Calculations on smithsonite (zinc carbonate) (R-3c) (at 10 GPa) with PET-OMAD-S (machine-learned potential) yield a C44 of 58.04 GPa, a ν (Hill average) of 0.331, an aggregate compressional wave velocity VP of 7.491 km/s, a polycrystalline shear wave velocity of 3.763 km/s and a θD from the mean sound velocity of 610.6 K.